Crystal  Symmetry  System  Theory  Remark  Result
Be₂SeTe  P4̄m2, tetragonal  Sb_{Se} center, sublattice concentration 1/16  HSE  -  computed widest gap near the Fermi level 1.672 eV; computed gap between filled and empty levels 0.513 eV; net spin moment of the cell 1 μB; largest spin moment on one atom 0.209 μB
Mg₂InAl₃O₈  C2/m, monoclinic  Co_{Al} center (4-fold site), sublattice concentration 1/6  PBE0  doubtful  computed widest gap near the Fermi level 3.599 eV
GaAlPSb  P4̄m2, tetragonal  neutral Al_{Ga} center, 32-atom host supercell  HSE  -  computed widest gap near the Fermi level 1.089 eV; computed gap between filled and empty levels 1.089 eV
Al₄CO₄  Cmc2₁, orthorhombic  S_{O} center (site 2 of 3), 12.5% S substitution  HSE12  -  computed widest gap near the Fermi level 3.341 eV; computed gap between filled and empty levels 3.341 eV